First-principles data

Formula, Space group, System, Functional, Calculated energy gap [eV]
TiNbCo4, F-43m, -, TPSS, 0.00
In6GaAs5Sb2, "R3m, rhombohedral", -, DFT-PBEsol, 0.00
In2PSb, "P-4m2, tetragonal", pressure: 3 GPa, DFT-HSE06, 0.38
BiSb, "R3m, rhombohedral", +4.5% strain applied along the [0001] axis, DFT (LDA), 0.00